compound & symmetry & system & method & remark & result \\
\hline
zinc-blende ZnSe & F-43m & Sb on Zn's site & DD-RSH-CAM & - & distance between Sb and its nearest neighbor Se in the 0 charge state 2.67 Å; Δr(Sb) from the lattice site, q = 0 0.94 Å; distance between Sb and its nearest neighbor Se in the -1 charge state 2.71 Å; Δr(Sb) from the lattice site, q = -1 1.05 Å \\
cristobalite-like GeSe2 & I-42d & Sb on Ge's site & HSE06 & - & distance between Sb and its nearest neighbor Se in the +1 charge state 2.50 Å; Δr(Sb) from the lattice site, q = +1 0.01 Å; distance between Sb and its nearest neighbor Se in the 0 charge state 2.57 Å; Δr(Sb) from the lattice site, q = 0 0.33 Å; distance between Sb and its nearest neighbor Se in the -1 charge state 2.62 Å; Δr(Sb) from the lattice site, q = -1 0.58 Å \\
2H-tungsten(IV) selenide & - & Sb-on-W substitution (Sb_W) & r²SCAN+rVV10 & - & distance between Sb and its nearest neighbor Se in the 0 charge state 2.61 Å; Δr(Sb) from the lattice site, q = 0 0.30 Å; distance between Sb and its nearest neighbor Se in the -1 charge state 2.62 Å; Δr(Sb) from the lattice site, q = -1 0.29 Å; distance between Sb and its nearest neighbor Se in the -2 charge state 2.66 Å; Δr(Sb) from the lattice site, q = -2 0.18 Å \\
monoclinic As2Se3 & P21/c & Sb on As's site, on the 4e site with 3 Se neighbours at a mean 2.43 Å & DD-RSH-CAM & this charge state isn't settled & distance between Sb and its nearest neighbor Se in the -2 charge state 2.61 Å; Δr(Sb) from the lattice site, q = -2 0.40 Å \\